Simulation summary

crystal; case; functional; remark; Bader partial charge on the reacting Ti atom in the transition-state structure [e]; Bader partial charge on the reacting C atom in the transition-state structure [e]; Bader partial charge on the reacting H atom in the transition-state structure [e]
bare TiN(100); "reaction Zr(NMe2)4 → C8H23N4Zr* + H* (by C-H scission, on the surface's metal atoms; Zr(NMe2)4 = tetrakis(dimethylamido)zirconium), 1.16 nm² cell"; r2SCAN+rVV10; crowded by its periodic images; 1.80; 0.16; -0.33